[vdW-DF-cx] Li2Ba7Sn2P12O40 [P-1]: formation energy from the elements = -2.65 eV atom⁻¹
[BEEF-vdW] Sb2STe2 [P2/m]: mean atomic volume = 32.4 Å3/atom
[DFT-r2SCAN] BaCoO2 [P4/nmm] (remark: not the ground state): magnetic moment = 0.75 μB per atom
[DFT-PBEsol] Mo6Ru7 [R-3m]: mean atomic volume = 14.6 Å3/atom